r²SCAN+SOC run on LiCuInAlS4 (space group I-4) finished: formation energy per atom = -1.07 eV atom⁻¹
r²SCAN+D3(BJ)-ATM run on tetragonal MgCuAgSiSe4 (space group I-4) finished: formation energy per atom = -0.61 eV atom⁻¹
SG4 run on orthorhombic Zn4CdTe5 (space group Imm2) finished: formation energy per atom = -0.34 eV atom⁻¹
r2SCAN run on triclinic RbICl (space group P-1) finished: formation energy per atom = -1.57 eV atom⁻¹
HSE06 run on trigonal VRuTaN3 (space group P3) (remark: doubtful: it includes the strain energy of another functional's geometry) finished: formation energy per atom = -0.53 eV atom⁻¹
PBEsol run on trigonal In2Te (space group P-3m1) finished: formation energy per atom = -0.18 eV atom⁻¹ [experiment: In2Te (phase not stated): formation enthalpy -19 kcal/mol (298 K)]
WC run on rhombohedral B2PSb (space group R3m) (remark: doubtful: it includes the strain energy of another functional's geometry) finished: formation energy per atom = 0.13 eV atom⁻¹
PBEsol run on kesterite ZnAg2GeSe4 finished: formation energy per atom = -0.29 eV atom⁻¹